Calculations on monoclinic Rb₃LiCu₂Cl₈ (space group C2/m) with r2SCAN+rVV10 yield a heat of formation of -1.60 eV atom⁻¹.
With r2SCAN shifted to the HSE06 gap, we obtain for triclinic BaLaF₆ (space group P1̄) a long-wavelength index of refraction of 1.67, an electronic part of the relative permittivity (ε_el) of 2.79, a refractive index at 589 nm of 1.76, a birefringence in the long-wavelength limit of 0.176, a birefringence Δn at 589 nm of 0.294 and a ν_d of 5.7.
With DFT-r2SCAN, we obtain for SrCa2Zn4 (space group Immm) a ρλ product along the least favorable axis of 15.0 ×10⁻¹⁶ Ω m².
Calculations on KVCl4 (space group I-4) with r2SCAN+U+rVV10 yield a ρ of 2.31 g/cm3.
With DFT-r2SCAN, we obtain for monoclinic ScMo₅ (space group C2/m) a reflectance dip wavelength of 400 nm and a R_min at the reflectivity dip of 56 %.
With DFT-r2SCAN, we obtain for orthorhombic La₂MnN₄ (space group Pnma) a V_zz(Mn) of 2.46 ×10²¹ V/m², a quadrupole asymmetry parameter for manganese of 0.17, a magnitude of e²qQ/h at the Mn site of 19.6 MHz and a highest pure quadrupole resonance frequency of manganese of 5.86 MHz.
With DFT-r2SCAN, we obtain for ZrTa3Ru4 (space group Pmmm) a color coordinate L* of 75, a CIELAB red-green coordinate a* of -1, a color parameter b* of -5 and a C* value in CIELAB color space of 5.
Calculations on orthorhombic Sc₂NiCuGa₄ (space group Amm2) with DFT-r2SCAN yield a real part ε_1 of the complex permittivity for 633 nm light of 0.49 and an imaginary part of the dielectric function at 633 nm of 24.
With DFT-r2SCAN, we obtain for Sc5Co2Rh (space group I4/mcm) a largest local spin moment inside an integration sphere of 0.79 Bohr magnetons.
With r2SCAN+U, we obtain for GeV2O6 (space group P-1) a rigidity modulus of 69.5 GPa, a modulus of elasticity of 181 GPa, a Poisson's ratio σ of 0.30, a ρ of 4.83 g/cm3, a bulk modulus of 131 GPa and a universal anisotropic index of 3.8.
Calculations on monoclinic C₁₉H₁₈O (space group Cc) with r2SCAN+rVV10 yield an avg. Bader charge (C) of 0.01 e, an avg. Bader charge (H) of 0.05 e and an avg. Bader charge (O) of -1.20 e.
With r2SCAN+rVV10, we obtain for Ti3SbTe3 (space group P63/m) a second-order elastic constant C11 of 71.2 GPa, a second-order elastic constant C12 of 29.2 GPa, a second-order elastic constant C13 of 31.9 GPa, a second-order elastic constant C33 of 94.0 GPa and a second-order elastic constant C44 of 44.1 GPa.
Calculations on monoclinic Y₂Fe₂Si₂B (space group C2/m) with DFT-r2SCAN yield a second-order elastic constant C44 of 62.2 GPa, a second-order elastic constant C55 of 83.3 GPa, a second-order elastic constant C66 of 93.0 GPa, a second-order elastic constant C15 of -32.9 GPa, a second-order elastic constant C25 of -3.3 GPa and a second-order elastic constant C35 of 18.2 GPa.
With r2SCAN+rVV10, we obtain for triclinic C₂H₁₀CeCl₃O₃ (space group P1̄) a distance to the convex hull of 84 meV atom⁻¹, a cohesive energy per atom of 4.01 eV atom⁻¹ and a ρ of 2.42 g/cm3.
With DFT-r2SCAN, we obtain for tetragonal Sc₅ZrZn₄ (space group P4/mmm) a bulk elastic modulus of 80 GPa.
Calculations on monoclinic Na₂NdBiTe₄ (space group P2/m) with r2SCAN+rVV10 shifted to the HSE06 gap (remark: 4f levels left out) yield a calculated absorption onset energy minus bandgap of 0.28 eV, a direct-transition absorption onset at α = 10 × 10⁴ cm⁻¹ of 2.52 eV, a linear absorption coefficient (direct transitions, 589 nm) of 0.74 per μm and an ideal PCE at 0.5 μm absorber thickness (direct transitions only) of 17.0 %.